Simulation summary

compound	space group	method	magnetization [T]	spin polarization of the density of states at the Fermi level [%]
Nb12NiAl3	Pmmm	r²SCAN	0.019	4
ScCoAs	P21/m	r²SCAN	0.22	-65
K2Np2PuSe6	C2/m	r2SCAN+rVV10	0.40	100
MnFe2CoP2	Pmc21	r²SCAN	1.07	-23